Simulation summary

C4H16CoN11O3 [#15]
functional: r2SCAN+rVV10
electron effective mass me* at 8° to [101]: 11 m0
electron effective mass me* at 14° to [10−1]: 41 m0
effective electron mass in the b direction: 47 m0

Ag7TaS6 [Cm]
functional: r²SCAN
effective mass of electrons at an angle of 9° to the crystallographic a axis: 0.26 m0
effective electron mass in the b direction: 0.31 m0
effective electron mass at 9° to the ab-plane normal: 0.37 m0

Au2In2SSe3 [#5]
functional: r2SCAN+rVV10
effective electron mass at 10° to the a* axis: 0.27 m0
effective electron mass in the b direction: 0.36 m0
electron effective mass at 10° from the c axis: 1.4 m0

BaO6Ti4 [#25]
functional: r2SCAN+U
effective electron mass in the b direction: 1.0 m0
electron effective mass along [001]: 1.7 m0
me* along a: 2.0 m0

RbAgPbCl6 [P312]
functional: r2SCAN+rVV10
in-plane electron effective mass m*ab: 2.2 m0
electron effective mass along [001]: 1.4 m0

Cl6Cs2CuNi [#139]
functional: r2SCAN+U+rVV10
in-plane electron effective mass m*ab: 2.6 m0
electron effective mass along [001]: 27 m0

tricalcium diantimonide [#62]
functional: r2SCAN+rVV10
effective electron mass in the b direction: 0.75 m0
me* along a: 1.0 m0

N3Sr2Ta [#63]
functional: r²SCAN
electron effective mass along [001]: 0.35 m0
me* along a: 0.54 m0
effective electron mass in the b direction: 1.4 m0

Br2Cl2CuFe [#5]
functional: r2SCAN+U+rVV10
effective electron mass in the b direction: 2.3 m0
effective electron mass at 14° to the a* axis: 5.9 m0
electron effective mass at 14° from the c axis: 8.4 m0

MgHgF6 [R-3]
functional: r²SCAN
in-plane electron effective mass m*ab: 9.0 m0
electron effective mass along [001]: 8.5 m0

CoKLiO3 [#63]
functional: r2SCAN+U
electron effective mass along [001]: 0.80 m0
me* along a: 0.98 m0

B7H8O16Sm [#2]
functional: r2SCAN+rVV10
electron effective mass me* at 9° to [1−10]: 3.5 m0
electron effective mass me* at 30° to [110]: 5.1 m0
electron effective mass me* at 14° to [11−1]: 8.0 m0

FeO12P3V2 [#2]
functional: r2SCAN+U
effective electron mass at 19° to the ab-plane normal: 12 m0
effective mass of electrons at an angle of 19° to the crystallographic a axis: 16 m0
effective electron mass at 23° to the b* axis: 21 m0

AuCsP2S7 [#15]
functional: r2SCAN+rVV10
effective mass of electrons at an angle of 29° to the crystallographic a axis: 2.0 m0
effective electron mass in the b direction: 2.8 m0
me* along [10−1]: 5.1 m0

C7H4Cu2N6 [#19]
functional: r2SCAN+rVV10
me* along a: 16 m0
effective electron mass in the b direction: 18 m0

PbAuF5 [C2/c]
functional: r2SCAN+rVV10
electron effective mass me* at 11° to [101]: 0.84 m0
effective electron mass in the b direction: 1.1 m0
electron effective mass me* at 19° to [10−1]: 12 m0

Hf2SSe3 [#164]
functional: r2SCAN+rVV10
in-plane electron effective mass m*ab: 0.49 m0
electron effective mass along [001]: 1.5 m0

Mg10Si3O14(OH)4 [Pnnm]
functional: r²SCAN
me* along a: 0.40 m0
electron effective mass along [001]: 0.41 m0
effective electron mass in the b direction: 0.42 m0

CaMn2O14P4 [#1]
functional: r2SCAN+U
effective mass of electrons at an angle of 5° to the crystallographic a axis: 3.9 m0
electron effective mass at 9° from the c axis: 45 m0

LaMoO5 [P21/c]
functional: r²SCAN
effective electron mass at 25° to the ab-plane normal: 2.2 m0
effective mass of electrons at an angle of 25° to the crystallographic a axis: 2.5 m0
effective electron mass in the b direction: 14 m0

CsCuHfSe2S [Cmcm]
functional: r2SCAN+rVV10
me* along a: 0.22 m0
electron effective mass along [001]: 3.5 m0
effective electron mass in the b direction: 12 m0

Ba3F2Te2 [#12]
functional: r2SCAN+rVV10
effective electron mass in the b direction: 0.28 m0
electron effective mass at 10° from the c axis: 0.56 m0
effective electron mass at 10° to the a* axis: 0.95 m0

C34H20F4O2 [#2]
functional: r2SCAN+rVV10
effective mass of electrons at an angle of 19° to the crystallographic a axis: 2.1 m0
electron effective mass me* at 13° to [1−10]: 7.6 m0

Ba2O8P2Zn [#12]
functional: r²SCAN
effective electron mass in the b direction: 0.47 m0
electron effective mass me* at 29° to [101]: 0.64 m0
electron effective mass me* at 3° to [10−1]: 0.75 m0